Simulation summary

transition-state theory on HSE06-D3(BJ)//r2SCAN+rVV10 gives the reaction PH2(tBu) → C4H10P* + H* (by P-H scission, with the H going to the surface's O, opening one of the surface's Si-O bonds; PH2(tBu) = (tert-butyl)phosphine) on amorphous SiO2 with 4.1 OH per nm² (1.45 nm² cell, gas at 10 Pa) (remark: r2SCAN+rVV10 missed its lab check on sticking probabilities; a lower path may exist; one patch of a glass that a learned potential made; the product can fall back, so it assumes a further step that takes 1 s; the slab has a lower form; with estimated vibrations) a log10 of the net rate per site in s⁻¹ at 150 °C, ignoring competing reactions of -21.1, a log10 of the net rate per site in s⁻¹ at 250 °C, ignoring competing reactions of -18.6, a log10 of the net rate per site in s⁻¹ at 350 °C, ignoring competing reactions of -17.9 and a log10 of the net rate per site in s⁻¹ at 450 °C, ignoring competing reactions of -17.4.